intermetallic CsPt4InSn4 (space group P-6m2); r²SCAN+rVV10; mean surface energy of the equilibrium shape 0.68 J/m²; share of the equilibrium shape on its main form of face 44 %; flatness of the equilibrium shape 1.74; elongation of the equilibrium shape 1; sphericity of the equilibrium shape 0.87; formation energy of a 5 nm particle -0.336 eV per atom
Al2Te3 (aluminum telluride) (space group C2/m); r²SCAN+D4; bulk modulus 15 GPa
TbIr2P (terbium iridium phosphide) (space group Pnma), (101) face; DFT (r2SCAN); surface energy 1.5 J/m²
Hg3W4S8 (space group R3m); DFT (r2SCAN); net magnetic moment 0.0 μB per atom
ZnPo (space group P63mc); r²SCAN+rVV10; net magnetic moment 0.0 μB per atom
OsSbP (space group Pmn2_1); DFT (r2SCAN); volume 18 Å³ per atom
CaMgHf2O6 (calcium magnesium hafnium oxide) (space group R-3), (0001) face; DFT (r2SCAN); surface energy 0.9 J/m²
Rh2Ir2Si3Sb (space group P2_1/c), (100) face; DFT (r2SCAN) (remark: on (100), O next to Sb, H to Rh); barrier to splitting gaseous H2O in r2SCAN 1.08 eV; barrier to splitting adsorbed H2O in r2SCAN 1.26 eV; transition-state energy for splitting H2O in r2SCAN 1.08 eV; energy of H2O's fragments side by side in r2SCAN 0.14 eV
SrNb3Br9 (strontium niobium bromide) (space group P-1); DFT (r2SCAN); formation energy -1.4 eV per atom
Mn2Fe2BSbAs (space group P4/m); DFT (r2SCAN); shear modulus 61 GPa; Young's modulus 154 GPa
CsIr2B2 (cesium iridium boride) (space group I4/mmm), (001) face; r²SCAN+rVV10 (remark: perhaps lowered by a distortion); surface energy 0.3 J/m²
FeCo5Si2 (iron cobalt silicide) (space group P4/mmm); DFT (r2SCAN); formation energy -0.3 eV per atom
GeSiS3 (space group P2_1/c), (100) face; HSE06, as a correction to r²SCAN+rVV10; ionisation energy by HSE06 at the most stable face 6.35 eV; electron affinity by HSE06 3.47 eV
SrZr3C2N2 (space group R-3m), (0001) face; DFT (r2SCAN) (remark: on (0001), with the saddle 0.77 eV below the gas); barrier to splitting gaseous NH3 in r2SCAN 0.00 eV
intermetallic TaPt3 (space group Pm-3m); DFT (r2SCAN); net magnetic moment 0.0 μB per atom
Rb4NaSnWO3F9 (space group R3m); DFT (r2SCAN); density 4.71 g/cm³; energy above competing phases -3 meV/atom; cohesive energy 4.53 eV/atom
Cs3MgCl5 (cesium magnesium chloride) (space group I4/mcm), (110) face; r²SCAN+rVV10; surface energy 0.3 J/m²
LiCd2AlTe4 (space group I-4); DFT (r2SCAN); density 4.93 g/cm³; energy above competing phases 3 meV/atom; cohesive energy 2.76 eV/atom
TaCuAs2 (space group Pnma), no spin; DFT (r2SCAN); density 9.71 g/cm³; cohesive energy 4.52 eV/atom; states at Fermi level 0.371 per eV per atom
HgScAlSiO6 (space group C2); DFT (r2SCAN) (remark: with spin-orbit coupling); energy above competing phases 44 meV/atom
LiCdGaS3 (lithium cadmium gallium sulfide) (space group Pnnm), (010) face; HSE06, as a correction to r²SCAN+rVV10; ionisation energy by HSE06 at the most stable face 6.99 eV; electron affinity by HSE06 4.73 eV
SrNiCu4 (space group Cmmm); DFT (r2SCAN); density 7.28 g/cm³; cohesive energy 3.73 eV/atom; states at Fermi level 0.328 per eV per atom
Ba2PdSi (barium palladium silicide) (space group P2_1/m), (101) face; DFT (r2SCAN); work function 2.3 eV
Li2ZnSiS4 (space group Pc), (011) face; DFT (r2SCAN); surface energy 0.4 J/m²